In experiments on TiN (Fm-3m), the band gap is 0 eV (rock-salt (B1), a metal, no gap). We ran rev-vdW-DF2 on rock-salt TiN in Fm-3m and found that its theoretical band gap Eg is 0.00 eV.

When In3GaP3Bi in Pmm2 is calculated with DFT (PBEsol), the theoretical band gap Eg is 0.00 eV.

We ran GW (G0W0@PBE) on BaSrZr2O6 in Pmm2 and found that its theoretical band gap Eg is 4.68 eV.

We ran PBE+D3(BJ) on monoclinic ZrPtS4 in P2/m, No. 10 (+1.5% [010] uniaxial strain) and found that its theoretical band gap Eg is 0.50 eV.

We ran PBE0 on cubic Al4N3P in P-43m, No. 215 (remark: doubtful) and found that its theoretical band gap Eg is 1.28 eV.

We ran rev-vdW-DF2 on trigonal B2NSb in P3m1, No. 156 (at 2 gigapascals) and found that its theoretical band gap Eg is 0.00 eV.

We ran hybrid DFT (HSE06) on tetragonal FeF2 in P42/mnm, No. 136 (remark: doubtful: the step to a band edge, which was taken from another method's bands, may not hold here) and found that its theoretical band gap Eg is 3.74 eV.

When trigonal ScInAl2O6 in P-3m1, No. 164 (at 3 gigapascals) is calculated with hybrid DFT (HSE06), the theoretical band gap Eg is 4.74 eV.